Calculated properties

r²SCAN+rVV10 gives C₇H₆Cl₂N₂O [P2₁/c, monoclinic] a ⟨V_Bader⟩(C) of 9.7 Å³, a ⟨V_Bader⟩(H) of 4.8 Å³, a ⟨V_Bader⟩(O) of 17.3 Å³, a ⟨V_Bader⟩(N) of 13.9 Å³ and a ⟨V_Bader⟩(Cl) of 29.6 Å³.
r2SCAN gives LaMg₅Ag₄ [P4/mmm, tetragonal] a ⟨V_Bader⟩(La) of 31.6 Å³, a ⟨V_Bader⟩(Mg) of 9.3 Å³ and a ⟨V_Bader⟩(Ag) of 31.5 Å³.